DFT results

the aqueous cleavage of the Si-N bond of SiF3-NHSiH3 (a cluster model of silicon nitride) by HF, 6 further explicit waters, etchant at 1 mol/L, associative path; ωB97M-V/SMD//B3LYP-D4 (remark: this method missed its lab check; ωB97M-V's Si-N barriers are far below those from measured etch rates); ΔE‡_elec(gas) contribution to ΔG‡ (25 °C) 64.5 kJ mol⁻¹; implicit solvation term in ΔG‡ (25 °C) -12.0 kJ mol⁻¹; contribution of the zero-point energy change to the free energy of activation at 25 °C -9.9 kJ mol⁻¹; ΔH‡_thermal (25 °C, excl. ZPE) 1.4 kJ mol⁻¹; activation entropy term −TΔS‡ at 25 °C -5.6 kJ mol⁻¹
In-Ga-Zn oxide (amorphous, 2:1:2 metal atomic ratio), Zn atom (neighbours O at 1.85, 1.86 and 1.99 Å; nearest metal Zn at 2.86 Å; 1.99 Å from the defect) at an O vacancy (charge +2; the missing O was bonded to 3 In and 1 Zn; nearest metals Zn at 2.0 Å, In at 2.2 Å, In at 2.6 Å, Zn at 2.8 Å and In at 3.2 Å); HSE06 on r2SCAN geometries (remark: such values missed their lab check; a learned potential made the glass); nuclear quadrupole coupling constant C_Q of ⁶⁷Zn 53.2 MHz; ηQ 0.66
CH3CCH2* → CH2CCH2* + H* step on a η2-CuAl(001) slab with Al/Cu termination, Miller indices referred to axes b < c < a; RPBE//rev-vdW-DF2 (remark: not checked against measurements); ΔE_rxn (species adsorbed separately) -0.25 eV
In-Ga-Zn oxide (amorphous, 3:1:1 metal atomic ratio), In atom (bonded to 6 O at 2.08 to 2.50 Å), defect-free, quenched sample 6; HSE06 on r2SCAN geometries (remark: such values missed their lab check, which had only other elements; a learned potential made the glass); C_Q(¹¹⁵In) -193 MHz
vanadium nitride in P-6m2, #187, germanium diffusion via vacancies, on N's site, paired with a vacancy of N; DFT-r2SCAN (remark: not checked against measurements; a structure wasn't relaxed in its final electronic state; activation energies built on it missed their lab check); Em in the (001) plane 3.75 eV; upper limit on the migration energy for diffusion in all three dimensions 4.64 eV; energy of the highest solute–vacancy exchange transition state above the lowest-energy solute–vacancy pair 2.22 eV
diplatinum silicide in I4/mmm, #139, isolated [110] wire in vacuum, 0.46 nm in diameter,, 6 atoms per repeat, as Pt4Si2, in a competing spin state with moments of up to 0.04 μB that sum to 0.18 μB; DFT-r2SCAN (remark: not checked against measurements; partly reconstructed from the ideal cut; another spin state competes); specific ballistic conductance Gb/A along the wire axis at T = 300 K 0.985 ×10¹⁵ S/m²
encounter complex in the gas-phase protolytic reaction of Ta(CH3)(OH)2Cl2 with H2O yielding Ta(OH)3Cl2 and CH4, singlet; PW6B95-D3(BJ)//ωB97X-D3(BJ) (remark: not checked against measurements); enthalpy at 298 K with respect to the infinitely separated reactants -47.9 kJ mol⁻¹
hydrogen-passivated Si(100)-2×1 surface with one hydrogen atom on each dimer atom, etch step (*Si)2(*SiH)Si(OCH3) + HCl(g) → (*Si)2SiCl(OCH3) + *SiH2 (HCl breaking the Si-Si dimer bond), 1.18 nm² cell; rev-vdW-DF2//r2SCAN+rVV10 (remark: r2SCAN+rVV10 missed its lab check on barriers); activation barrier relative to the adsorbed reactants 1.21 eV; transition-state energy relative to the separated reactants 0.84 eV; reverse barrier 1.78 eV
elementary step HCOOH* → HCO* + OH* over Rh(111) at an (EtCp) precoverage of 1.9 per nm², 1.57 nm² cell; optB88-vdW//rev-vdW-DF2 (remark: not checked against measurements); ΔE_rxn (species adsorbed separately) -0.19 eV
reaction intermediate of Co(CH2CHCH2)(CO)3 + AlI3 → CoI(CO)3 + Al(CH2CHCH2)I2 (ligand exchange, gas phase), singlet, with both the old and the new bonds; ωB97X-V; overall charge on the first reactant's atoms by Hirshfeld (stockholder) partitioning 0.19 e
Hf in P63/mmc, Cl trapped at a vacancy, Cl next to 5 Hf, including the vacancy's formation, Cl taken from HCl with release of H2; r2SCAN+rVV10 on rescaled r2SCAN geometries (remark: not checked against measurements); heat of solution without zero-point correction 1.53 eV; ΔE_sol (with r2SCAN ZPE correction) 1.53 eV
B1 magnesium oxide, osmium substitutional on magnesium, charge +2, spin 1, about D4h symmetry, nucleus: O with 6 Mg at 2.05 to 2.13 Å, 4.68 Å from the atom with the most spin, mean of 16 alike; r2SCAN on HSE06 geometries; ¹⁷O quadrupolar coupling constant CQ -0.23 MHz; net spin within the atom's Voronoi cell 0.001 electrons
cubic zinc sulfide, sulfur divacancy (V_S–V_S), charge 0, atom: Zn with 3 S at 2.26 to 2.27 Å, 2.7 Å from the defect; DFT-r2SCAN; ground-state Bader charge of Zn 0.88 e; shift in the QTAIM atomic charge of Zn from its value in the defect-free crystal -0.06 e
the aqueous cleavage of the Si-O bond of Si(OH)F2-OSi(OH)3 (a cluster model of SiO2) by OH⁻ with N(CH3)4⁺, 3 further explicit waters, etchant at 1 mol/L, its parts already together, associative path; r2SCAN-D4/SMD//B3LYP-D4 (remark: this method missed its lab check); Gibbs free energy of association of the separated reactants into the reactant complex at 25 °C -63.8 kJ mol⁻¹; relative Gibbs energy of intermediate 1 (adduct, 25 °C, separated reactants = 0) -21.1 kJ mol⁻¹; ΔG‡ of TS2 (2 H transfers) measured from the separated reactants at 25 °C -29.0 kJ mol⁻¹; ΔG(separated reactants → adduct Int2) at 25 °C -84.2 kJ mol⁻¹; free energy of the third transition state (Si-O bond breaking) with respect to the isolated reactants at 25 °C -19.3 kJ mol⁻¹; Gibbs free energy change from the separated reactants to the product complex at 25 °C -45.3 kJ mol⁻¹
Al(dmap)I2 adsorbed on Al/Cu-terminated θ-CuAl2(101), dmap: 1-dimethylamino-2-propoxide; optB88-vdW//rev-vdW-DF2 (remark: the same calculation in rev-vdW-DF2 missed its lab check on binding energies; some starts fell apart, so it may be short-lived); ΔG_ads (harmonic approximation, 200 °C, 10 Pa) -0.16 eV; ΔG_ads (harmonic approximation, 300 °C, 10 Pa) 0.14 eV; ΔG_ads (harmonic approximation, 400 °C, 10 Pa) 0.43 eV
Sn at the coincidence interface of Mo(110) with N-terminated wurtzite AlN(000-1), one solute atom per 0.84 nm², matched at 6:5 surface cells, rotated by 19.5°, AlN strained by 1.4% and -0.6%; DFT-r2SCAN (remark: not checked against measurements; an idealized interface, with no sites tried inside the AlN); E_seg at the most favorable segregation site, relative to a substitutional site in bulk Mo (negative if bound) -0.24 eV